DFT results

With PBEsol, we obtain for Na₃Ba₃As₂Bi [P6̄2m, No. 189] (at 3 GPa) an electron band mass of 0.22 m_0.
With PBEsol, we obtain for Cs₂Se₅ [C2/m, No. 12] an electron band mass of 0.30 m_0.
With HSE06, we obtain for ZrPt₃Se₅Te₃ [P3m1, No. 156] (strained +0.75% in shear between [112̄0] and [11̄00]) a DOS near EF (about ±0.4 eV) of 0.211 states/eV per atom.
Calculations on RbLiSiF₆ [P312, No. 149] with PET-MAD-S 1.6 (machine-learned potential) yield a G_Hill of 16.71 GPa, a VRH Young's modulus of 43.03 GPa, a second-order elastic constant C11 of 56.51 GPa, a second-order elastic constant C12 of 21.59 GPa, a second-order elastic constant C13 of 21.24 GPa and a second-order elastic constant C33 of 63.10 GPa.
Calculations on Sn2Ge3Se2Te3 [Imm2] with HSE06 yield a theoretical lowest direct bandgap of 0.279 eV.
With LDA, we obtain for NiO₂ [P4₂/mnm, No. 136] (remark: doubtful: it includes the strain energy of another functional's geometry) a ΔEf of -0.9 eV per atom.
Calculations on Bi2VAlO6 [P4/mmm] with PBEsol yield a magnetic moment per atom of 0.2 μ_B/atom.
With BLYP, we obtain for Mg₂Au₂Ga [Immm, No. 71] (biaxially strained by +1% in the (010) plane) (remark: doubtful: it relaxed to a cell whose proportions differ from the given one's by over 8%) a mean atomic volume of 21 Å3/atom.